DFT results

| Crystal | Case | Theory | Remark | Segregation energy from a substitutional site in bulk NiSi (negative if bound) [eV] |
|---|---|---|---|---|
| W_Si substitutional defect at the (101) twin boundary in MnP-type NiSi | replacing the least crowded silicon atom, one solute atom for every 1.01 nm² | r2SCAN | not checked against measurements | -1.39 |